First-principles data

According to HSE, GaIn₃P₃As [Pm] (-2.25% (001) biaxial strain, out-of-plane dimension fixed) has a theoretical bandgap energy of 1.4 eV. According to SCAN, CV₂ [P3̄m1] (uniaxially strained by +1% along [0001]) has a mean density of states in a window of roughly ±0.2 eV centred on EF of 0.423 states/eV per atom, a mean Fermi speed of 2.261 10⁵ m/s, a ΔE vs. the undeformed cell of 1.082 meV atom⁻¹ and a uniaxial tensile stress (negative in compression) of 4.536 GPa. According to vdW-DF2, AlGa₅N₂Sb₄ [P3m1] has a mean density of states in a window of roughly ±0.4 eV centred on EF of 0.160 states/eV per atom. According to GGA-PBEsol, GaCu₂Ti [F4̄3m] has a formation energy of -0.2 eV/atom. According to r²SCAN, NbTaP₂ [Pmm2] has a volume of 16 Å³/atom. According to rVV10, ScInSb2Se2Te4 [Pm] has a compression modulus of 34 GPa. According to RPA@r2SCAN, SrRhP [P-6m2] has a formation energy of -0.9 eV/atom. According to GGA-PBEsol, Rh₃Ru [Cmmm] has a formation energy of 0.0 eV/atom. According to HSE, ZnKSH [R3̄m] has a formation energy of -0.7 eV/atom. At the vdW-DF3-opt1 level, Rb₄HCl₂Br [P2/m] (uniaxially strained by -1% along [100]) shows a volume of 34 Å³/atom. At the PBEsol+D3(BJ) level, Bi₆Ga₅In [P3m1] (at the lattice parameters of InGa₅Sb₆) shows a theoretical bandgap energy of 0.0 eV. At the GGA-PBEsol level, Pd2InGa [P4/mmm] (remark: doubtful) shows a mean density of states in a window of roughly ±0.2 eV centred on EF of 0.417 states/eV per atom, a mean Fermi speed of 6.678 10⁵ m/s and a Drude ħω_p (c-axis component) of 6.644 eV. At the HSE level, CaSr₄S₅ [I4/mmm] shows a theoretical minimum direct band gap of 3.498 eV. According to r2SCAN+D3(BJ), Zn₃CdSeTe₃ [R3m] (under 2 GPa) has a static dielectric constant κ of 10. According to PET-OMat-S (machine-learned potential), Y2NiZnSi2 [Pmm2] has a compression modulus of 91 GPa. At the TASK level, BaRbF₃ [R3c] shows a CBM effective mass of 0.57 m_0. According to r²SCAN, SrBa₂O₃ [Cmcm] (under 6 GPa) (remark: without LO-TO splitting) has a highest-frequency Γ mode without LO–TO splitting of 483 cm-1. At the GGA-PBEsol level, Cu₂NiSc₃ [Cmmm] (under biaxial strain of -1.5% in the (001) plane) shows a mean density of states in a window of roughly ±0.2 eV centred on EF of 0.685 states/eV per atom and a mean in-plane normal stress in the tension-positive convention of -2.225 GPa. According to SevenNet-0 (machine-learned potential), ZnBe₂MgS₄ [P4̄2m] (+2% (001) biaxial strain, out-of-plane dimension fixed) has a ΔE vs. the undeformed cell of 7.100 meV atom⁻¹ and a mean in-plane normal stress in the tension-positive convention of 3.089 GPa. At the mBEEF level, ZnTe [F4̄3m] (under biaxial strain of -1.5% in the (001) plane) shows a ΔE vs. the undeformed cell of 1.377 meV atom⁻¹ and a mean in-plane normal stress in the tension-positive convention of -0.627 GPa. At the HSE level, Sr₃AsFBr₂ [P4/mmm] shows a volume of 33 Å³/atom. At the mBEEF level, Ag₂Y₂Se₃S [Cm] (under 2 GPa) shows a volume of 25 Å³/atom. At the r²SCAN level, w-AlN shows a minimum optical phonon frequency ω_min at the Γ point (imaginary modes negative) of 249.8 cm-1, an average κL at 300 K of 336.1 W m-1 K-1, a lattice thermal conductivity κ⊥ (normal to c) at 300 K of 349.1 W m-1 K-1, a κph ∥ c at 300 K of 310.2 W m-1 K-1 and a κl,avg (300 K, no isotope scattering) of 336.5 W m-1 K-1. When it is measured, the thermal conductivity is 2.85 W/(cm K) (wurtzite, 300 K, highest measured value), the thermal conductivity is 2.85 W/(cm K) (2H) and the thermal conductivity is 170 W/(m K) (packaging ceramic). At the HSE level, Fe₂Pb₂OS₂F₂ [I4/mmm] (under biaxial strain of -2% in the (001) plane) shows a highest spin magnetic moment among all atomic sites of 3.447 μB, a ΔE vs. the undeformed cell of 8.132 meV atom⁻¹ and a mean in-plane normal stress in the tension-positive convention of -3.976 GPa. At the GGA-PBEsol level, PbCaO2 [Pnma] (at 8 GPa) shows a theoretical minimum direct band gap of 2.110 eV. At the GGA-PBEsol level, Co2NiAl [P4/mmm] (at 6 GPa) shows a mean density of states in a window of roughly ±0.2 eV centred on EF of 1.215 states/eV per atom, a mean Fermi speed of 1.888 10⁵ m/s, a spin polarization near EF of -68.33 % and a highest spin magnetic moment among all atomic sites of 1.277 μB. According to r2SCAN+rVV10, ZrAu [Cmcm] has a mean density of states in a window of roughly ±0.2 eV centred on EF of 1.048 states/eV per atom and a mean Fermi speed of 2.585 10⁵ m/s. At the SevenNet-0 (machine-learned potential) level, AlGa₂N₃ [I4̄m2] (under biaxial strain of -1.5% in the (110) plane) shows a volume of 11 Å³/atom. According to GGA-PBEsol, LiTlZrF6 [P312] (-1.5% biaxial strain in the (0001) plane) (remark: without LO-TO splitting) has a highest-frequency Γ mode without LO–TO splitting of 569 cm-1. According to OFR2, GeSc₂STe₃ [R3m] (under biaxial strain of -1% in the (0001) plane) has a mean density of states in a window of roughly ±0.2 eV centred on EF of 0.251 states/eV per atom. According to r²SCAN, SrBa₂As₂ [P3̄m1] has a single-crystal elastic constant C33 of 40.71 GPa, a single-crystal elastic constant C44 of 20.38 GPa, a maximum zone-centre vibrational frequency of the computational cell of 143.8 cm-1, an enthalpy of mixing ΔH_mix from the P3̄m1 end members Sr₃As₂ and Ba₃As₂ of 36.74 meV atom⁻¹, a Poisson's ratio from the Hill-averaged bulk and shear moduli of 0.328 and a longitudinal acoustic velocity (polycrystalline average) of 3.284 km/s. According to r²SCAN, LiKGeF₆ [P312] has a formation energy of -3.0 eV/atom.